Computed values

r2SCAN with a full core hole run on amorphous Ga₂O₃ (a-Ga₂O₃), O atom (neighbours Ga at 1.87 Å (which has 4 O), Ga at 1.89 Å (5 O), Ga at 2.07 Å (6 O), Ga at 2.32 Å (5 O)), defect-free, quenched sample 4, 1 eV broadening, energy scale calibrated to ZnO's measured peak (remark: such values missed their lab check; a learned potential made the glass) finished: O K-edge absorption onset at a cross section of 0.25 Mb = 532.77 eV, O K-edge XAS intensity-weighted average energy (IWAE, 528–548 eV) = 538.91 eV, energy of the 1st of 3 peaks in the oxygen K-edge X-ray absorption spectrum = 534.4 eV, hν at the 2nd of 3 O K-edge absorption maxima = 537.7 eV, O K-edge XANES peak position (peak 3 of 3) = 540.5 eV
LAK on r2SCAN geometries run on amorphous mixed oxide of indium, gallium and zinc in the atomic proportions 3:1:2, In atom (bonded to 6 O; 3.01 Å from the defect) at interstitial H (charge -1; as H on metal; nearest metals In at 1.8 Å, In at 2.0 Å, In at 2.8 Å, In at 3.0 Å and In at 3.4 Å) (remark: such values missed their lab check, which had only other elements; a learned potential made the glass; usually not the lowest form at this charge; includes a lasting rearrangement of the glass) finished: indium-115 quadrupolar coupling C_Q = 170 MHz
rev-vdW-DF2 run on Si in place of one Ti atom 0.6 Å below the Si/Ti-terminated C54-TiSi2(131) surface, axes a < b < c (remark: metastable, as a structure with a displaced host atom lies lower) finished: Si z-coordinate relative to the top atoms of the clean slab (positive towards vacuum) = -0.63 Å, Si displacement from the ideal lattice site = 0.64 Å, shortest distance from the Si atom to another Si atom = 2.41 Å, nearest Si–Ti separation = 2.68 Å, Bader charge on Si = -0.21 e, maximum displacement of the host atoms = 0.71 Å
PBEsol on r2SCAN geometries run on Al3Sc (Pm-3m), Co on Sc's site (remark: not checked against measurements) finished: Co impurity formation energy, referenced to bulk Co and bulk Sc = 2.25 eV
r2SCAN-D4/SMD//B3LYP-D4 run on wet-etch step in which H₃PO₄ in water breaks the Al-N bond of the AlN cluster model Al(OH)₂(H₂O)-NHAl(OH)₂(H₂O), 3 further explicit waters, etchant at 1 mol/L, a path on which the metal first binds the new group (remark: this method missed its lab check; the metal has fewer neighbors than in many solids, so may react far more easily than its film; the metal may hold too few waters; ωB97M-V's barriers on metals are below measured ones; forms with a further bridge, which can be much lower, were left out) finished: ΔG‡ at 25 °C (maximum rise in G from the reactants or any prior minimum) = 50.6 kJ/mol, log10 of the reaction rate per bond in 1/s from the Eyring equation at 25 °C with 1 M etchant = 3.9
vdW-DF2 run on Ru(EtCp)2 adsorbed on bare Ir(111), coverage 0.98 per nm², reacted: split into RuC14H17 (on Ir) and H (on Ir), 4 Ru-C, 1 C-C and 1 C-H bonds opened (remark: the same calculation in r2SCAN+rVV10 missed its lab check; other products may be lower) finished: E_ads for reactive adsorption from the gas phase (negative if exothermic) = -1.56 eV
LAK on r2SCAN geometries run on amorphous In-Ga-Zn oxide (In:Ga:Zn = 4:2:3), O atom (bonded to 1 In, 1 Ga and 1 Zn at 1.84 to 2.22 Å), defect-free, quenched sample 1 (remark: such values missed their lab check; a learned potential made the glass) finished: NQCC C_Q for ¹⁷O = 5.49 MHz
DFT (r2SCAN) run on boron-doped wurtzite AlN (4.17% of cation sites), (0001) film at +1% biaxial strain, one quasi-random Al46B2N48 cell, single domain (remark: not checked against measurements) finished: elastic constant C11 = 393 GPa, elastic constant C12 = 124 GPa, elastic constant C13 = 106 GPa, elastic constant C33 = 363 GPa, elastic constant C44 = 129 GPa
ωB97M-V//ωB97X-D3(BJ) run on gaseous MoCl3(NCMe)2, name: bis(acetonitrile)trichloromolybdenum finished: Mo 4d character of the vertically ionized orbital = 62 %, Cl 3p character of the vertically ionized orbital = 32 %, fraction of the orbital vacated by vertical ionization not spanned by the occupied free-atom shells = 4 %, root-mean-square orbital radius r_rms of the electron removed by vertical ionization = 1.7 Å
PBEsol on HSE06 geometries run on Hf₀.₅Zr₀.₅O₂/SiO₂ bilayer on (001) silicon, Si dangling bond (backed by three Si) (charge 0; spin moment 1 μB; 0.7 Å into the Si from the Si/SiO2 interface at the channel's lower face; nearest its centre are Si at 0.0 Å, Si at 2.3 Å and Si at 2.3 Å) in a stack (remark: atoms' shifts narrowly missed their lab check; one small model of the interface) finished: initial-state shift in the 2p binding energy of one silicon atom caused by the defect centered 0.0 Å away = 0.25 eV, defect-induced initial-state Si 2p binding-energy shift averaged over 2 atoms 2.3 Å from the defect center = 0.08 eV, initial-state shift in the 2p binding energy of one silicon atom caused by the defect centered 2.4 Å away = -0.02 eV, defect-induced initial-state Si 2p binding-energy shift averaged over 2 atoms 3.4 Å from the defect center = 0.04 eV, initial-state shift in the 1s binding energy of one oxygen atom caused by the defect centered 3.5 Å away = -0.03 eV, defect-induced initial-state O 1s binding-energy shift averaged over 3 atoms 3.6 Å from the defect center = -0.04 eV
rev-vdW-DF2 run on substitutional Si at a site 4.6 Å below the Ta(110) surface finished: Si z-coordinate relative to the top atoms of the clean slab (positive towards vacuum) = -4.59 Å, Si displacement from the ideal lattice site = 0.02 Å, nearest Si–Ta separation = 2.83 Å, Bader charge on Si = -0.92 e, maximum displacement of the host atoms = 0.07 Å
DFT (r2SCAN) run on gallium-doped wurtzite Al₀.₇₅Sc₀.₂₅N (33.3% of cation sites), stress-free, one quasi-random Al20Ga16Sc12N48 cell (remark: the same calculation in r2SCAN+rVV10 missed its lab check) finished: thickness-mode electromechanical coupling coefficient kt² = 9.8 %
RPBE//rev-vdW-DF2 run on the reaction AlHBr* → AlH* + Br* on Al-terminated Al3Ta(110) (remark: this method puts whole depositions too far uphill) finished: Δ_rE for separately adsorbed species = 0.43 eV
rev-vdW-DF2 run on surface reaction NH₂NH_ads → NH₂N_ads + H_ads on single-crystal Rh(211) finished: d(N–H) at the transition state for the bond being cleaved = 1.42 Å, transition-state imaginary-mode wavenumber with immobile slab atoms, sign dropped = 1277 cm-1, net atomic Bader charges summed over the adsorbate in the transition state = -0.24 e, zero-point energy correction to the forward activation energy = -0.28 eV
RPBE on rescaled r2SCAN geometries run on copper (Fm-3m), Zr_Cu + H_i defect complex, 108-site supercell, 3.13 Å apart, sharing 3 host neighbours, H beside 6 Cu (remark: not checked against measurements) finished: binding energy (positive for attraction) = -0.100 eV
ωB97M-V//ωB97X-D3(BJ) run on gas-phase dissociation InMe(NMe3)⁺ → InMe⁺ + NMe3 (remark: not checked against measurements) finished: dissociation energy at 0 K = 1.46 eV